Calculated properties

GGA-PBEsol run on monoclinic (P21/c) ZrO2 with Ba on 6.25% of the cation sites and Ta on 12.5% of the cation sites, stress-free, one quasi-random Zr26Ta4Ba2O64 cell (remark: not checked against measurements) finished: energy relative to the polar Pca21 phase = -55.0 meV per formula unit